Simulation summary

## hydroxylated anatase TiO2(001) at a terminal OH coverage of 4.7 nm⁻², Ti atom (in C12H21O2Ti; bonded to 2 O and 5 C, and to O of the surface) of the adsorbed product of the step O-H* + Ti(C5Me5)(OMe)3 → O-Ti(C5Me5)(OMe)2* + MeOH, surface coverage 0.78 nm⁻²
PBEsol ΔSCF on r2SCAN+rVV10 geometries results
remark: not checked against measurements; the real surface's full reconstruction is left out; the product may have lower forms; less sure for a transition metal in a compound
core-level Ti 2p3/2 binding-energy shift (relative to Ti bonded to 3 O and 5 C in gaseous Ti(C5Me5)(OMe)3): 0.46 eV